With PBEsol+DMFT at 600 K with a fixed double counting, paramagnetic, we obtain for Ti$_2$Mn in I4/mmm (double counting: fixed, bands: pbesol, kelvin: 600) a DMFT gap in the paramagnetic phase of 0.0 eV, a DMFT mass renormalization of 1.22, a DMFT electronic specific heat coefficient per formula unit of 13.3 mJ/(mol K²), a largest screened local moment along one axis from paramagnetic DMFT of 0.23 μB and a maximum root-mean-square z component of the instantaneous local moment in DMFT of 1.83 μB.
Calculations on LiCuZnIn2Te5 in P1 with r2SCAN+rVV10 yield an O$_2$ uptake by weight in the first reaction step of 3.2 %.